Calculated properties

Na₂IrTeO₆ (space group R3) was studied in DFT-HSE06, where its computed band gap Eg equals 1.82 eV. Within DFT-HSE06, Na₂CdUBr₈ (space group P2/m) is found to have a computed band gap Eg of 3.00 eV. C₁₂H₂₀N₂O (space group P2₁) was studied in DFT-HSE06, where its computed band gap Eg equals 4.23 eV. Within DFT-HSE06, Fr₆PoO₆ (space group R-3) is found to have a computed band gap Eg of 2.39 eV. Within DFT-HSE06, C₇H₁₃N₃O₃ (space group P2₁) is found to have a computed band gap Eg of 6.32 eV. KPtPaSe₃ (space group Cmcm) was studied in DFT-HSE06, where its computed band gap Eg equals 1.28 eV. SnSbO4 (space group I41md) was studied in DFT-HSE06, where its computed band gap Eg equals 0.00 eV. Sr₂Mg₃ZnSn₄ (space group P-4m2) was studied in DFT-r2SCAN, where its computed band gap Eg equals 0.00 eV.